{"formula": "amorphous Al2O3 with 7.2 OH per 100 Å² of surface", "case": "reaction Mo(CO)6 → Mo(CO)5* + CO at a full inhibitor layer of hexanethiol (bound by HexSH + OH* → C6H13S* + H2O; 4.5 per nm²), less one molecule per cell,, simulation cell cross-section 1.11 nm²", "xc": "optB88-vdW//r²SCAN+rVV10", "remark": "not checked against measurements; from a constrained structure, not a true saddle; one patch of a glass that a learned potential made; the slab has a lower form", "transition-state energy (relative to the separated reactants) [eV]": 1.98, "activation barrier (from the adsorbed state) [eV]": 2.71}
{"formula": "vacancy-compensated Ba-doped Pca2₁ HfO2, Ba on 3.12% of cation sites and vacancies on 1.56% of O sites", "case": "uniform cation-plane-crossing switching path through Pbcm (oxygen crosses), (001) film, ε_biax = +2%, one quasirandom Hf31BaO63 cell", "xc": "r²SCAN", "remark": "not checked against measurements", "switching barrier [meV per formula unit]": 182.7, "energy of the reversed state relative to the start, with the dopants left in place [meV per formula unit]": 0.0, "spontaneous polarization (half the charge switched along c) [μC/cm²]": 71.0}
{"formula": "C", "sg": "Fd-3m", "case": "Se on C's site, charge +2, no free-carrier scattering, 1e20 defects/cm³", "xc": "PBEsol (partly with r²SCAN force constants) + T-matrix and Boltzmann transport", "remark": "the same calculation in r2SCAN missed its lab check on dopants that give free carriers; from a small supercell, whose images affect the defect strongly", "mean phonon-defect scattering rate (4 THz) [ns⁻¹]": 2.2, "mean phonon-defect scattering rate (6 THz) [ns⁻¹]": 24, "mean phonon-defect scattering rate (8 THz) [ns⁻¹]": 420, "mean phonon-defect scattering rate (12 THz) [ns⁻¹]": 120, "mean phonon-defect scattering rate (16 THz) [ns⁻¹]": 88, "mean phonon-defect scattering rate (24 THz) [ns⁻¹]": 86}
{"formula": "heavily doped GaAs (F-43m) with 3.7% substitution of As by S ([S] = 8.1×10²⁰ cm⁻³)", "case": "periodic dopants in charge state q = 0, undoped lattice parameters from r2SCAN, w/o SOC", "xc": "TASK on r²SCAN geometries", "remark": "the same calculation in HSE06 missed its lab check", "rise of the absorption edge (undoped host with as many electrons in rigid bands) [eV]": 0.763, "optical effective mass (undoped host with as many electrons in rigid bands) [m_e]": 0.214, "unscreened plasma energy (undoped host with as many electrons in rigid bands) [eV]": 2.29}
{"formula": "atomic H adsorbed on bare RuO2(110)", "case": "coverage 0.85 per nm²", "xc": "r²SCAN+rVV10", "remark": "the slab's magnetism is unchecked; the slab's magnetism is probably much exaggerated", "deformation energy of the surface [eV]": 0.44, "interaction energy of the deformed adsorbate and surface [eV]": -3.95, "nonlocal dispersion term of the adsorption energy [eV]": -0.03, "zero-point energy change on adsorption [eV]": 0.30, "highest harmonic wavenumber of the adsorbate [cm-1]": 3691}
{"formula": "Zr(NMe2)4 adsorbed on Si(111), with one H on each top Si atom", "case": "molecular adsorption, coverage 0.87 nm⁻²", "xc": "r²SCAN+rVV10", "remark": "not checked against measurements", "adsorption energy (negative if bound) [eV]": -0.59}
{"formula": "freestanding HfO2 thin film with (111) surfaces and 5 cation layers derived from the cubic P-43m structure", "case": "at -6% biaxial strain, bare, held to its symmetry", "xc": "r²SCAN+rVV10", "remark": "not checked against measurements; keeps its phase only while its symmetry is held", "mean bond length of O bound to 3 cations (at the polarization's positive face) [Å]": 2.12, "mean Bader charge of O bound to 3 cations (at the polarization's positive face) [e]": -1.32, "mean bond length of O bound to 4 cations (at the polarization's positive face) [Å]": 2.15, "mean Bader charge of O bound to 4 cations (at the polarization's positive face) [e]": -1.34}
{"formula": "scandium–tungsten neutral-atom pair in isolation", "case": "lowest-lying state found, measured from the free-atom dissociation limit", "xc": "scalar-relativistic MP2", "remark": "not checked against measurements; lacks spin-orbit coupling, which matters here; far from CCSD(T), as second order isn't enough", "interaction energy (1.4 Å apart) [eV]": 15.12, "interaction energy (1.5 Å apart) [eV]": 7.290, "interaction energy (1.6 Å apart) [eV]": 2.768}
{"formula": "ClF⁺ + F + 2e⁻ channel in electron ionization of gaseous ClF2", "xc": "ωB97M-V//ωB97X-D3(BJ)", "remark": "not checked against measurements", "thermochemical threshold energy at 0 K [eV]": 13.25}
{"formula": "an isolated pair of neutral C and Lu atoms", "case": "lowest electronic state found", "xc": "scalar-relativistic r²SCAN", "energy of the next electron configuration found above the lowest (0.2 Å apart) [eV]": 0.91, "energy of the next electron configuration found above the lowest (0.25 Å apart) [eV]": 0.40, "energy of the next electron configuration found above the lowest (0.3 Å apart) [eV]": 0.42, "energy of the next electron configuration found above the lowest (0.6 Å apart) [eV]": 0.20, "energy of the next electron configuration found above the lowest (0.7 Å apart) [eV]": 0.40, "energy of the next electron configuration found above the lowest (0.8 Å apart) [eV]": 0.83}
{"formula": "gallium–krypton neutral-atom pair in isolation", "case": "lowest-lying state found, measured from the free-atom dissociation limit", "xc": "scalar-relativistic Hartree-Fock", "remark": "not checked against measurements", "interaction energy (1.2 Å apart) [eV]": 60.21, "interaction energy (1.3 Å apart) [eV]": 41.67, "interaction energy (1.4 Å apart) [eV]": 29.06, "interaction energy (1.5 Å apart) [eV]": 20.42, "interaction energy (1.6 Å apart) [eV]": 14.48, "interaction energy (1.8 Å apart) [eV]": 7.529}
{"formula": "amorphous SiO_x (x = 1.5) in a supercell of composition Si44O66", "case": "reaction Si-Si + H2O → Si-OH + H-Si of one molecule with one Si-Si bond, at one 2.42 Å bond picked for a low transition state and for a low product, with the attacked Si bonded to 2 O and 2 Si, and the leaving Si to 2 O and 2 Si at angles of 102°, 111° and 117° to the bond", "xc": "r²SCAN+rVV10", "remark": "this method missed its lab check on reaction energies; the glass is a bond-switching model", "reaction energy (from the free gas and the empty glass, negative if favourable) [eV]": -1.50}
{"formula": "amorphous InGaZnO4", "case": "O atom (bonded to 2 Ga and 1 Zn; 2.66 Å from the defect) at interstitial H (charge -1; as H on metal; nearest metals Zn at 1.6 Å, In at 2.0 Å, Zn at 2.5 Å, Zn at 2.5 Å and Ga at 3.0 Å)", "xc": "r²SCAN", "remark": "such values missed their lab check; a learned potential made the glass; usually not the lowest form at this charge", "quadrupole coupling C_Q of ¹⁷O [MHz]": 4.20, "field-gradient asymmetry η": 0.84}
{"formula": "lithium–aluminum neutral-atom pair in isolation", "case": "different orbitals for different spins, lowest state found", "xc": "scalar-relativistic r²SCAN", "expectation value of S² (2 Å apart)": 2.01, "expectation value of S² (2.2 Å apart)": 2.01}
{"formula": "(111) facet of In2O3 in the bixbyite structure, hydroxylated to 3.4 bridging OH per nm²", "case": "Cl atom (in Cl3Hf; bonded to Hf; one of 3 alike) of the adsorbed product of the step O-H* + HfCl4 → O-HfCl3* + HCl, at a coverage of 0.56/nm²", "xc": "r²SCAN ΔSCF on r²SCAN+rVV10 geometries", "remark": "not checked against measurements; the product may have lower forms", "core-level Cl 2p3/2 binding-energy shift (relative to Cl bonded to Hf in gaseous HfCl4) [eV]": -3.02, "initial-state part of the Cl 2p3/2 shift (relative to Cl bonded to Hf in gaseous HfCl4) [eV]": -2.07, "final-state (screening) part of the Cl 2p3/2 shift (relative to Cl bonded to Hf in gaseous HfCl4) [eV]": -0.95}
{"formula": "pristine GaN(10-10)", "case": "etch step *Ga + *NH2 + HF(g) → *Ga-F + NH3(g) (HF turning NH2 into NH3; once the site has reacted with 2 HF), supercell cross-section 0.99 nm²", "xc": "HSE06-D3(BJ)//r²SCAN+rVV10", "calculated gap of the thin slab with its surface states (before the step) [eV]": 2.94, "highest occupied level of the slab (before the step, relative to vacuum) [eV]": -7.22, "lowest unoccupied level of the slab (before the step, relative to vacuum) [eV]": -4.27, "calculated gap of the thin slab with its surface states (at the transition state) [eV]": 2.81, "calculated gap of the thin slab with its surface states (after the step, with any gaseous product gone) [eV]": 2.66, "highest occupied level of the slab (after the step, with any gaseous product gone, relative to vacuum) [eV]": -8.19}